DFT results

We ran r²SCAN on Yb3PbO (Pm-3m) and found that its mean Bader charge (Yb) is 1.24 e, its mean Bader charge (Pb) is -2.21 e and its mean Bader charge (O) is -1.52 e.
We ran r2SCAN+rVV10 on In1 Rb3 Sb2 (Ibam, no. 72) and found that its mean Bader charge (Rb) is 0.73 e, its mean Bader charge (In) is 0.39 e and its mean Bader charge (Sb) is -1.29 e.